r²SCAN run on Mg3YSc3 in P63/m, (0001) facet, 13.1 Å film finished: electron work function = 3.73 eV
HSE06+D3(BJ) run on NbMo3S8 in Cm, sheet, 2 layers finished: electron work function = 6.19 eV
HSE06 run on TaZn8 in I4/mmm, (100) facet, 8.2 Å film finished: electron work function = 4.11 eV
HISS run on HfTa2NbC4 in R3m, (11-20) facet, 6.3 Å film finished: electron work function = 3.98 eV
r²SCAN run on MgZrSn, (001) film, about 8 Å thick (on the ordered crystal's own axes), with Si for the outermost Sn finished: electron work function = 3.98 eV
N12 run on WMoS2Se2, Cl_S (next to 2 Mo and 1 W) in a sheet, 1 in 12 (remark: doubtful) finished: electron work function = 3.39 eV
PBEsol run on RhAsP in P21/c, (001) facet, 11.0 Å film finished: electron work function = 4.90 eV
PBEsol run on TaGeSb, (100) film, about 7 Å thick (on the ordered crystal's own axes) finished: electron work function = 4.46 eV
HSE06 run on Ag2In in Cmcm, (001) facet, 12.0 Å film finished: electron work function = 4.24 eV
PBEsol run on Ca3Sn in P63/m, (0001) surface, 11.0 Å film finished: electron work function = 3.07 eV
PBEsol run on Co3AgCu3 in R3m, (11-20) facet, 5.1 Å film finished: electron work function = 4.47 eV
PBEsol run on Sc6AgTe2 in P-62m, (10-10) facet, 13.5 Å film finished: electron work function = 3.51 eV